[DFT (PBEsol)] rhombohedral In2SiS in R-3m, no. 166: D(E) averaged from about 0.2 eV below to about 0.2 eV above E_F = 0.405 states/eV per atom, Fermi velocity averaged over the Fermi surface = 8.221 10⁵ m/s
[hybrid DFT (HSE06)] Sc3In2GaN6 in P2/m: calculated bandgap energy = 1.49 eV
[optB88-vdW] CdGeBr6 in R-3: ΔH_f = -0.82 eV/atom
[PET-OMat-S (machine-learned potential)] tetragonal Ni2Rh2AsP in P4mm, no. 99 (remark: without LO-TO splitting): maximum zone-center phonon frequency (no LO-TO splitting) = 439 1/cm
[TPSS] trigonal RuMo2 in P-3m1, no. 164: D(E) averaged from about 0.2 eV below to about 0.2 eV above E_F = 1.235 states/eV per atom
[BEEF-vdW] tetragonal Pd2BaP4 in I4/mmm, no. 139: calculated bandgap energy = 0.00 eV
[DFT (PBEsol)] tetragonal In5ZnHf2Li4 in I4/mmm, no. 139: volume = 18.2 Å3/atom
[DFT (r2SCAN)] orthorhombic PbCsBr3 in Cmcm, no. 63, under biaxial strain of +3.6% in the (010) plane, other dimensions fixed: mean nearest-neighbor separation = 3.225 angstrom, minimum distance from Br to its nearest neighbors = 3.096 angstrom, longest center-to-vertex distance in the Br coordination polyhedron = 3.098 angstrom
[DFT (PBEsol)] tetragonal TiZrSi in P4/nmm, no. 129: electrical resistivity at 300 K = 35.8 μΩ·cm
[hybrid DFT (HSE06)] tetragonal Rh2CaGe2 in I4/mmm, no. 139: calculated bandgap energy = 0.00 eV
[DFT (PBEsol)] hexagonal Ti5Mg in P-6m2, no. 187, pressurized to 10 GPa (remark: without LO-TO splitting): maximum zone-center phonon frequency (no LO-TO splitting) = 318 1/cm
[MACE-MPA-0 (machine-learned potential)] BaSrAl4O8 in P-31m: shear modulus (VRH average) = 47.61 GPa, Young's modulus (Voigt–Reuss–Hill average) = 122.2 GPa, elastic stiffness constant C11 = 178.9 GPa, elastic stiffness constant C12 = 81.96 GPa, elastic stiffness constant C13 = 45.97 GPa, elastic stiffness constant C33 = 149.5 GPa
[GAM] monoclinic Tl2HSeBr in P21/m, no. 11, +2.4% equibiaxial strain in (001): calculated lowest direct bandgap = 1.581 eV
[DFT (r2SCAN)] orthorhombic PtNb2Si2 in Immm, no. 71: mass per unit volume = 9.497 g/cm³, mean nearest-neighbor separation = 2.480 angstrom, a = 3.771 angstrom, length of lattice vector b = 5.227 angstrom, cell length c = 7.756 angstrom, mean Pt-site bond distance (CN = 4) = 2.382 angstrom
[DFT (LDA)] rhombohedral Al4Ag in R-3m, no. 166, uniaxial [11-20] strain of +2%: calculated bandgap energy = 0.00 eV
[HISS] tetragonal ZrSb2 in P4/nmm, no. 129: calculated bandgap energy = 0.00 eV